DFT results

CeTcAsN (P4/nmm) / r²SCAN / Re(ε) at 633 nm 6.6 / ε2 at 633 nm 16